First-principles data

Q: What does r²SCAN give for boron nitride(110) [F-43m] (terminated by a half layer of BN, with BN beneath)?
A: The surface energy is 2.99 J m-2.

Q: What does HSE give for K4W2OCl10(114) [I4/mmm] (terminated by OCl2 (out of OCl4), with Cl beneath, from the bulk band edges)?
A: The E_vac − E_VBM is 5.70 eV.

Task: estimate the HSE result for Mg_Ti–H_i in rutile titanium dioxide (remark: sensitive to the host's soft mode; the host may rearrange around Mg_Ti–H_i(+1)).
Answer: total magnetisation (charge state +1) 0 μB

Q: What does HSE give for the point defect Tb_Zn in Zn4TeSe3 [P-43m] (remark: 4f levels left out)?
A: The (+1/0) donor level above the valence band is 2.11 eV and the (+1/0) donor level below the conduction band is 0.02 eV.

Task: estimate the r²SCAN result for TlYbS2(10-11) [R-3m] (terminated by a half layer of Tl, with S beneath).
Answer: outward shift δz of outer Tl atoms with respect to mid-slab 0.22 Å

Q: What does r²SCAN give for C_Al–Y_Al in alpha-aluminum oxide (remark: C_Al–Y_Al(-4) has rearranged away from the named sites; the host may rearrange around C_Al–Y_Al(-4); C_Al–Y_Al(-5) can rearrange into a lower defect; C_Al–Y_Al(-5) has rearranged away from the named sites; the host may rearrange around C_Al–Y_Al(-5); C_Al–Y_Al(-5) may not be converged)?
A: The (−4/−5) transition level above the valence band is 6.06 eV.

Q: What does r²SCAN give for C on Si's site next to interstitial F in alpha-quartz SiO2 [P3221] (remark: C_Si–F_i(+1) can rearrange into a lower defect; C_Si–F_i can rearrange into a lower defect; F_i(+1) can rearrange into a lower defect; F_i can rearrange into a lower defect)?
A: The pairing energy (C_Si⁰ + F_i⁺¹ → (C_Si–F_i)⁺¹, positive = bound) is 1.90 eV.

Q: What does r2SCAN+U give for GaCrSnO6 [P42nm]?
A: The saturation magnetisation μ_0M_s is 0.12 T and the spin polarization ratio at the Fermi level is 100 %.